formula, theory, remark, result
interstitial O in amorphous In-Ga oxide (In:Ga = 1:1), HSE06 (relaxed in HSE06), a learned potential made the glass; not checked against measurements; it may sooner change its charge at most sites; a lower hop is often missed, "standard deviation over sites of the lowest single-hop barrier (charge 0, the O-O bond passes to another pair of O) 0.26 eV"
interstitial H in amorphous In2O3 (in cells of 150 atoms), DFT (r2SCAN), a learned potential made the glass; not checked against measurements, "site-to-site standard deviation of the minimum single-hop proton migration barrier to another O, q = +1 0.25 eV"